Task: estimate the r2SCAN result for an O vacancy near the interface of GeO2 on Ge(001) (4.1 Å into the amorphous GeO2 from interface 1, at a site bonded to 2 Ge, Fermi level at the VBM of Ge, against O2 molecules) (remark: one site in one model; not checked against measurements).
Answer: defect formation energy in charge state 0 3.21 eV

Q: What does HISS give for substitutional S on the O site near the interface of amorphous HfO2 on monolayer WS2 (3.0 Å into the amorphous HfO2 from interface 1, at a site bonded to 3 Hf, Fermi level at the VBM of monolayer WS2, against orthorhombic S8 and O2 molecules) (remark: one site in one model; not checked against measurements)?
A: The defect formation energy in charge state 0 is 4.39 eV.

Q: What does optB88-vdW//rev-vdW-DF2 give for oxygen adatom on the (100) surface of iridium (remark: the same calculation in rev-vdW-DF2 missed its lab check)?
A: The E_form using H2O gas and H2 gas as references is 0.24 eV.

Task: estimate the rev-vdW-DF2 result for adsorbed CH3C(O)2CHC(CH3)O on Pt(111) (remark: this method missed its lab check).
Answer: formation energy relative to CH4(g), H2O(g) and H2(g) 6.15 eV

Task: estimate the HSE06 result for O_i near the Al2O3/4H-SiC(0001) interface (4.6 Å into the amorphous Al2O3 from interface 2, the C face, (000-1), of 4H-SiC against Al2O3, bonded to 3 Al at charge -2, Fermi level at the VBM of 4H-SiC, against O2 molecules) (remark: one site in one model; not checked against measurements).
Answer: defect formation energy in charge state -2 0.18 eV

Task: estimate the HSE06 result for H interstitial near Si3N4 on both polar faces of GaN (2.7 Å from interface 1 into the amorphous Si3N4, Ga-polar (0001) GaN/Si3N4, 1 N neighbours in charge state +2, 1 Si in charge state -1, Fermi level at the valence-band maximum of GaN, referenced to H2 molecules) (remark: one site in one model; its depth differs with its charge; not checked against measurements).
Answer: defect formation energy in charge state -1 3.32 eV

Q: What does r2SCAN+rVV10//rev-vdW-DF2 give for Al(CH3)2ClF on Al-terminated ZrAl3(110) with the ZrAl₃-type (D0₂₃) structure (remark: the same calculation in rev-vdW-DF2 missed its lab check)?
A: The ΔEf (vs. Al(s), CH4(g), HCl(g), HF(g), H2(g)) is -3.47 eV.

Task: estimate the optB88-vdW//rev-vdW-DF2 result for CCHCHCHC adsorbed on Al/Co-terminated CoAl(110) precovered with 13.2 Al per nm² (0.91 nm² cell) (remark: the same calculation in rev-vdW-DF2 missed its lab check on clean surfaces).
Answer: E_form using CH4 gas and H2 gas as references 5.71 eV and adsorption energy penalty vs. the clean surface (positive = weaker binding) 0.97 eV

Task: estimate the HISS result for an H interstitial near the interface of pseudomorphic Al0.25Ga0.75As with GaAs(001) (0.1 Å into the GaAs from interface 1, bonded to 1 As + 1 Ga at charge +1, bonded to 1 Ga at charge -1, Fermi level at the VBM of GaAs, against H2 molecules) (remark: one site in one model; not checked against measurements).
Answer: defect formation energy in charge state +1 0.65 eV, defect formation energy in charge state 0 2.06 eV and defect formation energy in charge state -1 2.70 eV

Task: estimate the optB88-vdW//rev-vdW-DF2 result for Ti(CH3)Cp adsorbed on Si/Ti-terminated C54-TiSi2(131) (axes a < b < c) (remark: the same calculation in rev-vdW-DF2 missed its lab check).
Answer: formation energy with Ti(s), CH4(g) and H2(g) as reference states 2.85 eV

Q: What does r2SCAN give for O_i defect in amorphous In-Ga-Zn oxide, cation ratio In:Ga:Zn = 3:2:1 (at a site where it rests at charge 0 as a peroxide ion, with O bonded to In at 2.28 Å, In at 2.43 Å, In at 2.49 Å, and O bonded to In at 2.14 Å, In at 2.20 Å, In at 2.43 Å, Fermi level at the conduction band minimum, against ½O2) (remark: a learned potential made the glass; not checked against measurements, and a related check on crystals missed; one site in one model)?
A: The formation energy in charge state 0 is 0.87 eV and the formation energy in charge state -2 is -1.24 eV.

Q: What does HSE06 give for H interstitial in amorphous In-Sn-O (In:Sn = 5:1) (11-site average, 2 In nearest neighbours, Fermi level at the conduction band minimum, against ½H2) (remark: a learned potential made the glass; not checked against measurements)?
A: The DFE in charge state -1 (hydride only in charge state -1) is 1.65 eV.

Task: estimate the r2SCAN result for a vacant Si site near the SiO2/Si(001) interface (structural model 3) (2.1 Å past interface 1 into silicon, position bonded to 4 Si, electron chemical potential at the Si VBM, atomic chemical potential from Si) (remark: one site in one model; the defect moves or rebonds away from this site; includes a wider rearrangement of the stack; its rebonding leaves an atom further out short of a bond; not checked against measurements).
Answer: defect formation energy in charge state +2 2.05 eV, defect formation energy in charge state +1 1.83 eV, defect formation energy in charge state 0 2.01 eV and defect formation energy in charge state -1 2.45 eV

Q: What does r2SCAN give for interstitial O near the interfaces of the HfO2/SiO2 stack on Si(110) (4.1 Å into the amorphous HfO2 from interface 3, the second interface of SiO2 with HfO2, bonded to 2 Hf + 1 O at charge 0, bonded to 3 Hf at charge -2, Fermi level at the VBM of Si, against O2 molecules) (remark: one site in one model; not checked against measurements)?
A: The defect formation energy in charge state 0 is 0.44 eV.

Task: estimate the HSE06 result for interstitial fluorine near the interface between amorphous HfO2 and the underlying amorphous InGaZnO4 (5.0 Å into the amorphous InGaZnO4 from interface 2, bonded to 1 In + 1 Zn at charge -1, Fermi level at the VBM of amorphous InGaZnO4, against F2 molecules) (remark: one site in one model; not checked against measurements).
Answer: defect formation energy in charge state -1 0.07 eV

Q: What does r2SCAN+rVV10//rev-vdW-DF2 give for SiHCl2 on the Si-terminated IrSi(011) surface (axes b < a < c) with a precoverage of 19.1 Ir per nm² (supercell area of 1.57 nm²) (remark: the same calculation in rev-vdW-DF2 missed its lab check on clean surfaces; an adsorbed state may be short-lived)?
A: The formation energy relative to HCl(g), SiH4(g) and H2(g) is -3.89 eV.

Q: What does RPBE//rev-vdW-DF2 give for Rh(PF3) adsorbed on Si-terminated MnP-type RhSi(011) (axes b < a < c) precovered with 15.2 Si per nm² (supercell area of 1.58 nm²) (remark: the same calculation in rev-vdW-DF2 missed its lab check on clean surfaces)?
A: The E_form using solid Rh and HF, PH3 and H2 gases as references is -2.97 eV and the adsorption energy penalty vs. the clean surface (positive = weaker binding) is -1.16 eV.

Task: estimate the r2SCAN+rVV10//rev-vdW-DF2 result for adsorbed SiCl2CH3 on Co/Si-terminated CoSi2(110) (remark: the same calculation in rev-vdW-DF2 missed its lab check).
Answer: formation energy (gas-phase reference states: CH4, SiH4, HCl, H2) -2.71 eV

Task: estimate the rev-vdW-DF2 result for CH2OH adsorbed on Ru(10-15) precovered with 1.8 (Cp) per nm² (1.69 nm² cell) (remark: this method missed its lab check on clean surfaces).
Answer: formation energy relative to CH4(g), H2O(g) and H2(g) 0.71 eV

Q: What does r2SCAN give for interstitial H near the interface of Al2O3 on Ge(001) (0.2 Å into the Ge from interface 1, the upper (001) face of Ge against Al2O3, bonded to 1 O at charge +1, bonded to 1 Ge at charge -1, Fermi level at the VBM of Ge, against H2 molecules) (remark: one site in one model; its depth differs with its charge; not checked against measurements)?
A: The defect formation energy in charge state +1 is -0.63 eV.

Task: estimate the rev-vdW-DF2 result for NH2 adsorbed on the Mo(321) surface precovered with 7.2 × 10^14 Br atoms/cm² (supercell area of 1.11 nm²) (remark: this method missed its lab check on clean surfaces).
Answer: E_form using NH3 gas and H2 gas as references -1.20 eV and adsorption energy penalty vs. the clean surface (positive = weaker binding) 0.52 eV

Task: estimate the r2SCAN+rVV10//rev-vdW-DF2 result for atomic H adsorbed on Ru/Si-terminated CsCl-type RuSi(110) precovered with 7.2 Cl per nm² (supercell area of 0.97 nm²) (remark: the same calculation in rev-vdW-DF2 missed its lab check on clean surfaces).
Answer: formation energy referenced to gas-phase H2 -0.15 eV and adsorption energy penalty vs. the clean surface (positive = weaker binding) 0.13 eV

Task: estimate the HISS result for interstitial hydrogen near the Al2O3/Si(001) heterointerface (1.0 Å into the amorphous Al2O3 from interface 2, the lower (001) face of Si against Al2O3, bonded to 1 O at charge +1, bonded to 1 Si at charge -1, Fermi level at the VBM of Si, against H2 molecules) (remark: one site in one model; its depth differs with its charge; not checked against measurements).
Answer: defect formation energy in charge state -1 1.41 eV

Q: What does r2SCAN give for W_Hf near the a-HfO2/a-SiO2 interface (0.3 Å into the amorphous HfO2 from interface 2, at a site bonded to 7 O, Fermi level at the VBM of amorphous HfO2, against bcc W and hcp Hf) (remark: one site in one model; not converged with the cell's size; not checked against measurements)?
A: The defect formation energy in charge state +2 is 1.87 eV and the defect formation energy in charge state +1 is 3.74 eV.

Task: estimate the r2SCAN result for H at an interstitial site near the interface of nitrided SiO2 on 4H-SiC(11-20) (1.4 Å into the amorphous SiO2 from interface 1, bonded to 1 N at charge +1, bonded to 1 Si at charge -1, Fermi level at the VBM of 4H-SiC, against H2 molecules) (remark: one site in one model; not checked against measurements).
Answer: defect formation energy in charge state -1 3.32 eV

Q: What does HSE06 (relaxed in HSE06) give for a substitutional fluorine impurity (F_O) in an amorphous oxide of In and Zn in the atomic ratio 1:2 (at an O site originally bonded to Zn at 1.93 Å, Zn at 2.07 Å, Zn at 2.07 Å, Zn at 2.15 Å, Zn at 2.16 Å, Fermi level at the conduction band minimum, against ½F2 and ½O2) (remark: a learned potential made the glass; not checked against measurements; one site in one model)?
A: The formation energy in charge state +1 is -1.26 eV.

Q: What does r2SCAN+rVV10//rev-vdW-DF2 give for Al(Me-amd)(C2H5) adsorbed on Al/Cu-terminated θ-CuAl2(101) (Me-amd: N,N'-dimethylacetamidinate) (remark: the same calculation in rev-vdW-DF2 missed its lab check)?
A: The E_form using solid Al and CH4, NH3 and H2 gases as references is 3.93 eV.

Task: estimate the HISS result for N_O near the a-HfO2/a-InGaZn4O7 interface (2.8 Å into the amorphous HfO2 from interface 2, at a site bonded to 3 Hf + 1 Zn, Fermi level at the VBM of amorphous InGaZn4O7, against N2 molecules and O2 molecules) (remark: one site in one model; includes a wider rearrangement of the stack; not checked against measurements).
Answer: defect formation energy in charge state +3 -2.03 eV and defect formation energy in charge state +2 -0.15 eV

Task: estimate the r2SCAN result for interstitial hydrogen near the Si2N2O/Si(001) heterointerface (EF at the VBM of Si, vs. H2 molecules, 8.4 Å into the Si from interface 1, bonded to 2 Si (charge +1) and 1 Si (charge -1)) (remark: one site in one model; not checked against measurements).
Answer: defect formation energy in charge state +1 1.02 eV, defect formation energy in charge state 0 1.68 eV and defect formation energy in charge state -1 2.21 eV

Task: estimate the HSE06 result for interstitial H near the interface of nitrided SiO2 on Si0.75Ge0.25(110) strained to Si (0.5 Å into the amorphous SiO2 from interface 1, bonded to 1 N at charge +1, bonded to 1 Si at charge -1, Fermi level at the VBM of Si0.75Ge0.25, against H2 molecules) (remark: one site in one model; the H stays a proton, with its electrons on the stack's own atoms; not checked against measurements).
Answer: defect formation energy in charge state 0 1.26 eV

Task: estimate the optB88-vdW//rev-vdW-DF2 result for SiH3SiH2 adsorbed on Si-terminated Mo3Si(110) precovered with 14.8 Si per nm² (1.35 nm² cell) (remark: the same calculation in rev-vdW-DF2 missed its lab check on clean surfaces; the layer has a lower arrangement that the search missed).
Answer: E_form using SiH4 gas and H2 gas as references -0.70 eV

Task: estimate the r2SCAN+rVV10//rev-vdW-DF2 result for Ni(tmeda)(C2H5)Cl adsorbed on Al-terminated Ni2Al3(10-11) (tmeda: tetramethylethylenediamine) (remark: the same calculation in rev-vdW-DF2 missed its lab check; a bond is so stretched that an adsorbate may be little more than its pieces; a pose with a barely broken bond is lower; some starts fell apart, so it may be short-lived).
Answer: ΔEf (vs. Ni(s), CH4(g), NH3(g), HCl(g), H2(g)) 4.47 eV